DFT results

- Al (Fm-3m), Ta substituting for Al, 6.25% Ta: r²SCAN density of states within about 0.4 eV of the Fermi energy 0.420 states/eV per atom